According to r²SCAN, copper zinc silicon sulfide (Pc, #7) (uniaxially strained by -0.5% along [100]) has an effective mass of electrons of 0.24 m0.
According to LDA, Rb2MgBr2Cl2 (I4/mmm, #139) (fixed Cs2MgBr2Cl2 cell) has an effective mass of electrons of 0.34 m0.